Calculations on chalcopyrite AgInSe$_{2}$ (#122) ((001) plane strained biaxially by +1%) with DFT (LDA) yield an energy difference ΔE with respect to the unstrained lattice of 0.744 meV/atom and a mean in-plane stress σ$_{∥}$ (positive = tensile) of 0.446 GPa.
With DFT (PBE), we obtain for Ni3GeS4O (P-6m2) an enthalpy of formation of -0.23 eV/atom.
Calculations on Cr$_{3}$Hf$_{2}$ZrN$_{6}$ (#38) with PET-OMat-S (machine-learned potential) yield an incompressibility of 217 GPa.
Calculations on Mg$_{2}$ScBiO$_{6}$ (#123) with DFT (PBE) yield a density ρ of 4.824 g/cm3, an average nearest-neighbour interatomic distance of 2.137 Å, a lattice parameter a of 4.081 Å, a cell parameter along the c axis of 8.238 Å and an average nearest-neighbor distance at the 12-coordinate Mg site of 2.877 Å.